Calculated properties

1. interstitial Si near the interface of Si4O5N2 on Si(001), 1.6 Å into the Si from interface 1, bonded to 5 Si at charge +2, bonded to 4 Si at charge -1: TASK (remark: one site in one model; shallow levels aren't counted; the defect moves or rebonds away from this site) stable charge with the Fermi level at the VBM of Si 1 e, stable charge with the Fermi level at the CBM of Si 0.00 e
2. nitrogen vacancy near the Si2N2O/Si(001) interface, 0.2 Å into the Si from interface 1, at a site bonded to 3 Si: TASK (remark: one site in one model; shallow levels aren't counted; the defect moves or rebonds away from this site) stable charge with the Fermi level at the VBM of Si 1 e, stable charge with the Fermi level at the CBM of Si -1 e
3. N vacancy with 2 H atoms added near the interface between Si3N4 and Si(001), 0.3 Å into the amorphous Si3N4 from interface 1: hybrid DFT (HSE06) (remark: one site in one model; shallow levels aren't counted) stable charge with the Fermi level at the VBM of Si 1 e, stable charge with the Fermi level at the CBM of Si -1 e
4. H-decorated Pt_Si near the (001) Si–SiO2 interface, 3.6 Å into the Si from interface 1: HISS (remark: one site in one model; shallow levels aren't counted) stable charge with the Fermi level at the VBM of Si 1 e, stable charge with the Fermi level at the CBM of Si -1 e
5. O-vacancy–H complex near the interface of HfO2 on SiO2 on Si(001) (model 2), 2.6 Å into the amorphous SiO2 from interface 1, the upper (001) face of Si against SiO2: DFT (r2SCAN) (remark: one site in one model; shallow levels aren't counted) stable charge with the Fermi level at the VBM of Si 0.00 e, stable charge with the Fermi level at the CBM of Si -1 e
6. interstitial H near the interface of ZrO2/SiO2 on Si(001), 2.0 Å into the amorphous ZrO2 from interface 3, the second interface of SiO2 with ZrO2, bonded to 1 O at charge +1, bonded to 2 Zr at charge -1: TASK (remark: one site in one model; shallow levels aren't counted; its depth differs with its charge) stable charge with the Fermi level at the VBM of Si 1 e, stable charge with the Fermi level at the CBM of Si -1 e
7. interstitial O near the interface of Hf0.5Zr0.5O2/SiO2 on Si(001), 0.6 Å into the Si from interface 1, the upper (001) face of Si against SiO2, bonded to 2 Si at charge 0, bonded to 2 Si at charge -2: TASK (remark: one site in one model; shallow levels aren't counted; its rebonding leaves an atom further out short of a bond; the defect moves or rebonds away from this site; its depth differs with its charge) stable charge with the Fermi level at the VBM of Si 0.00 e, stable charge with the Fermi level at the CBM of Si -2 e
8. a Si vacancy near the interface of HfO2 on Si(001), 1.6 Å into the Si from interface 2, the lower (001) face of Si against HfO2, at a site bonded to 4 Si: DFT (r2SCAN) (remark: one site in one model; shallow levels aren't counted; the defect moves or rebonds away from this site; includes a wider rearrangement of the stack; a charge may be bound only by the small cell) stable charge with the Fermi level at the VBM of Si 2 e, stable charge with the Fermi level at the CBM of Si -1 e